DFT results

SevenNet-0 (machine-learned potential) run on tin(IV) nitride (Sn3N4) (P31c, #159) finished: enthalpy of formation = 0.25 eV atom⁻¹
PBEsol run on orthorhombic magnesium germanium nitride (remark: doubtful: it includes the strain energy of another functional's geometry) finished: enthalpy of formation = -0.70 eV atom⁻¹
PBE run on (100) ordered Sn0.5Si0.5O2 surface (P-421m, #113), t_film = 8.9 Å finished: conduction band minimum below the vacuum level = 5.33 eV
LDA run on TiMoS4 (P-6m2, #187), Sb substitutional on S (next to 3 Mo), on 1 of 16 sublattice sites finished: DOS near E_F (about ±0.4 eV) = 0.452 states/eV per atom
WC run on Pb2STe (R-3m), (11-20) surface, 8.7 Å film (remark: doubtful: it includes the strain energy of another functional's geometry) finished: surface formation energy = 0.35 J m-2
PET-OMat-S+D3(BJ) (machine-learned potential) run on Al2GaB3N3P3 (P31m, #157) finished: enthalpy of formation = -0.72 eV atom⁻¹
PBE+D3 run on 2H delafossite copper indium oxide, neutral H interstitial, 32-atom host supercell, chemical potentials taken from the elemental phases (remark: doubtful: it includes the strain energy of another functional's geometry) finished: ΔE_f = 0.60 eV
HSE06 run on Bi3SbSeTe5 (Cm, #8), ultrathin sheet, 1L finished: calculated minimum direct band gap = 1.582 eV
HSE06@PBE run on ordered Mg0.5Zn0.5Al2O4 (F-43m, #216) finished: calculated largest eigenvalue gap in the neighborhood of the Fermi level = 6.139 eV, calculated electronic gap between occupied and empty levels = 6.139 eV
PBEsol run on CdBe3SSe3 (R3m, #160), neutral antisite Cd on the S sublattice, supercell of 32 atoms finished: average outward displacement of the defect's nearest neighbors = 0.345 Å, max. displacement of host atoms = 0.376 Å
MACE-MPA-0 (machine-learned potential) run on zinc metasilicate (ZnSiO3) (C2/m, #12), (001) facet, t_film = 5.5 Å finished: surface formation energy = 0.78 J m-2
WC run on SrCu2O3 (Pmmn, #59), N substitutional on O (6-fold site), dopant: N, 16.7% finished: DOS near E_F (about ±0.4 eV) = 0.371 states/eV per atom
MACE-MPA-0+D3(BJ) (machine-learned potential) run on TaNbCl8 (C2) finished: enthalpy of formation = -1.50 eV atom⁻¹
PBEsol run on Cd2HgSTe2 (Imm2) finished: Voigt–Reuss–Hill shear modulus = 14.30 GPa, Hill-averaged Young's modulus = 38.97 GPa, ν_H = 0.362, polycrystalline longitudinal sound velocity = 3.216 km s⁻¹, polycrystalline shear wave velocity = 1.495 km s⁻¹, elastic-constant Debye temperature T_D = 159.9 K
PBE run on (10-10) W2AlN surface (P63/mmc, #194), t_film = 12.3 Å finished: DOS near E_F (about ±0.2 eV) = 0.512 states/eV per atom
vdW-DF-C09 run on cadmium tin diphosphide (CdSnP2) (R3m, #160) (remark: doubtful: it includes the strain energy of another functional's geometry) finished: enthalpy of formation = 0.03 eV atom⁻¹ [measured: CdSnP2 (I-42d): formation enthalpy -89.8 kJ/mol]